First-principles data

| formula | space group | method | atomic volume [Å³/atom] |
|---|---|---|---|
| trigonal CaAt2 | P-3m1 | PET-MAD-S 1.6+D3(BJ) (machine-learned potential) | 42 |